First-principles data

With HSE06, we obtain for hafnium diantimonide in I4/mmm a calculated bandgap of 0.00 eV.

Calculations on BaCa3Ge8 in R32 (-4.5% uniaxial strain along [0001], other dimensions held) with PBEsol yield a frequency of the lowest Γ-point optical mode (negative values denote imaginary frequencies) of -47.36 cm^-1.